Calculated properties

compound & system & functional & remark & result \\
\hline
isolated neutral Ca–Ti diatomic system & lowest electronic state found, unrestricted calculation & scalar-relativistic r2SCAN & - & excess of α over β electrons at an interatomic distance of 0.2 Å 0.00; excess of α over β electrons at an interatomic distance of 0.25 Å 2; excess of α over β electrons at an interatomic distance of 0.3 Å 2; excess of α over β electrons at an interatomic distance of 0.35 Å 2; excess of α over β electrons at an interatomic distance of 0.4 Å 0.00; excess of α over β electrons at an interatomic distance of 0.45 Å 0.00 \\
amorphous Ta$_{2}$O$_{5}$ with 4.7 OH groups/nm² & surface Ta atom (bonded to 5 O; 3.6 Å below the surface's top heavy atom; one of 4 alike) & r2SCAN ΔSCF on r2SCAN+rVV10 geometries & its lab check passed, but had no case like this; one small patch, and a learned potential made the glass; the surface is metastable, as it has a lower form; less sure for a transition metal in a compound & Ta 4f7/2 core-level shift with respect to the substrate line -0.14 eV; initial-state Ta 4f7/2 chemical shift referenced to the substrate signal -0.30 eV; screening component of the substrate-referenced tantalum 4f7/2 binding-energy shift 0.16 eV \\
free-standing (001) slab of polar orthorhombic (Pca21) ZrO$_{2}$ with 8 cation layers & c-axis polarization, 27 Å² cell, 2 H$_{2}$O added to each surface, 1 H⁺ relocated from the positively poled to the negatively poled surface & r2SCAN+rVV10 & not checked against measurements & avg. bond length (cation layer no. 7 from the +P surface) 2.148 Å; avg. bond length (cation layer no. 8 from the +P surface) 2.146 Å \\
wz-ZnO with Ga and compensating vacancies on 4.17% and 2.08% of the cation lattice sites, respectively & zero external stress, random alloy modelled by one Zn$_{45}$Ga$_{2}$O$_{48}$ SQS, no domain walls & r²SCAN & not checked against measurements & elastic constant C$_{11}$ 199 GPa; elastic constant C$_{12}$ 120 GPa; elastic constant C$_{13}$ 105 GPa; elastic constant C$_{33}$ 207 GPa; elastic constant C$_{44}$ 37 GPa \\
H-covered Si(001)-2×1 & band of the wag of GeH2 bonded to two Si (mixed with the twist of GeH2 bonded to two Si; one mode per cell) at the reacting site before the step H* + H* → H2(g) (with both atoms from the first of two neighbouring top atoms that aren't dimerised (SiH-H and GeH-H); each site atom also has an outer H), 2.4 nm² cell & r2SCAN+rVV10 & not checked against measurements; this method's intensities are noisy on Si and Ge, and weak ones by twofold or more & out-of-plane IR intensity per cell 0.1 km/mol \\
the reaction SiFCH3* → SiCH3* + F* on Si-terminated CoSi2(111) & - & r2SCAN+rVV10//rev-vdW-DF2 & the same calculation in rev-vdW-DF2 missed its lab check & E$_{a}$ from the adsorbed reactant 0.86 eV \\
gaseous BaCl & name: barium monochloride & binary-encounter-Bethe (BEB) theory on Hartree-Fock orbitals with an ωB97M-V threshold & not checked against measurements; too low, as an outer core shell is left out & total cross section for ionization by electron impact at 8 eV 3.21 Å²; total cross section for ionization by electron impact at 10 eV 4.35 Å²; total cross section for ionization by electron impact at 12 eV 5.40 Å²; total cross section for ionization by electron impact at 15 eV 7.05 Å²; total cross section for ionization by electron impact at 20 eV 8.69 Å²; total cross section for ionization by electron impact at 30 eV 9.89 Å² \\
aqueous-phase reaction of F⁻/NH$_{4}$⁺ with the low-k OSG model cluster Si(OSiH$_{3}$)$_{3}$–CH$_{3}$ that breaks the Si–C bond & 3 additional explicit water molecules, 1 M preassociated etchant, direct pathway without adduct formation & ωB97M-V/SMD//B3LYP-D4 & this method missed its lab check & Gibbs free energy of activation ΔG‡ at 25 °C for the greatest climb from the reactants or any previously reached minimum 180.7 kJ/mol; log10 of the pseudo-first-order Eyring rate constant per bond in s⁻¹ at 25 °C and 1 mol/L preassociated etchant -18.9 \\